Computed values

When orthorhombic Fe2CoNi(110) [Pmmm] (t_film = 8.1 Å) is calculated with PBEsol, the specific surface energy is 2.50 J/m^2.
When the (010) surface of Al3P2As [Imm2] (5.9 Å film) is calculated with PW91, the electron affinity is 5.19 eV.
When O-site N (next to 1 Nb and 1 Ta) in monoclinic TaNbO5 [P21/m] (1/20 substitution) is calculated with SevenNet-l3i5 (machine-learned potential), the substitution energy E_sub is 4.37 eV.
We ran LDA on As substituting for S in CdMgSSe [Pmm2] (1 in 8) (remark: doubtful: it includes the strain energy of another functional's geometry) and found that its substitution energy E_sub is 2.84 eV.
We ran PET-OMat-S+D3(BJ) (machine-learned potential) on neutral antisite Ga on the P sublattice in monoclinic Ga5P2As3 [Cm] (relative to the pure elements, supercell of 30 atoms) and found that its ΔEf is 2.28 eV.
When a sheet of Hf3ZrS5Se3 [Pm] (2 layers) is calculated with rev-vdW-DF2 (remark: doubtful), the E_vac − E_VBM is 6.11 eV.
We ran PET-OMat-S (machine-learned potential) on Ag-site In in rhombohedral AgAu [R-3m] (1/16 substitution) and found that its substitution energy E_sub is -0.25 eV.
We ran r2SCAN on bcc Fe (remark: doubtful) and found that its bulk elastic modulus is 176 GPa. When it is measured, the bulk modulus is 173 GPa (single crystal, from single-crystal elastic constants).